Calculated properties

[MACE-MPA-0 (machine-learned potential)] Al4TaTi (010) (space group Cmcm), 18.2 Å slab: surface energy per unit area = 1.9 J/m2